Formula & System & Method & Remark & Result \\
\hline
1,3-dimethylimidazol-2-ylidene adsorbed on amorphous HfO2 with 6.7 OH per nm² & undissociated, 0.84 molecules/nm² & r2SCAN+rVV10 & one small patch, and a learned potential made the glass & shortest C(adsorbate)-Hf(surface) bond length 2.48 angstrom \\
N occupying the oxygen site in a-InGaZnO₄ cooled from the melt at 270 K/ps & mean of the values at the individual sites & r²SCAN & a learned potential made the glass; not checked against measurements, and a related check on crystals missed; a single hole may be bound too weakly & donor ionization energy (+/0) 0.75 eV; Ec − ε(0/-) 0.59 eV; ε(+/0) − Ev 0.60 eV; acceptor ionization energy (0/-) 0.75 eV \\